First-principles data

A Ru-for-Ni substitution in L10 NiPt (P4/mmm) (1 of 16 replaced) was studied in r²SCAN (remark: doubtful), where its net spin magnetisation per cell equals 20.24 μB.